formula & symmetry & functional & result \\
\hline
MgTaO$_3$ & Pm$\bar{3}$m & CHGNet 0.3.0 (machine-learned potential) & modulus of rigidity (Hill average) 48.14 GPa; Young's modulus E in the Hill approximation 132.9 GPa; elastic modulus C$_{11}$ 342.1 GPa; elastic modulus C$_{12}$ 105.1 GPa; elastic modulus C$_{44}$ 23.60 GPa; Poisson's ratio ν$_H$ in the Hill approximation 0.380 \\
HfZr$_2$SiO$_8$ & C2/m & GW (G0W0@PBE) & calculated electronic band gap 4.12 eV \\